First-principles data

Crystal  Symmetry  Theory  Formation energy [eV/atom]
GeSSe  P2_1/c  r2SCAN  -0.36
O4RuZn  P2/c  r2SCAN  -1.12
Br48Er7Na24Sc  P-1  r2SCAN+rVV10  -1.91
wurtzite-stannite CdCu2GeS4  -  r2SCAN  -0.53